DFT results

| formula | case | theory | remark | result |
|---|---|---|---|---|
| HfO2/Ge(001) | O atom (bonded to 1 Ge at 1.73 Å and 1 Hf at 2.00 Å with an angle of 171°; 3.7 Å from the defect's centre; 0.8 Å into the amorphous HfO2 from the interface) at a Ge dangling bond (backed by three Ge) (charge -1; 0.2 Å into the Ge from the interface) in a stack | HSE06 ΔSCF | atoms' shifts narrowly missed their lab check; one small model of the interface | ΔBE (O 1s, same atom, with defect minus without) -0.34 eV |
| surface-fluorinated α-Al2O3(0001), 10.2 F nm⁻² | reaction Al* + F* + iPrOH(g) → Al(OiPr)* + HF(g) at a top Al atom (originally bonded to 3 F and 3 O), for a reconstructed variant of the surface, lateral cell area 1.37 nm² | r²SCAN+rVV10 | not checked against measurements; the surface has many rebuilt forms, and lower ones may exist | ligand-uptake reaction energy -0.67 eV |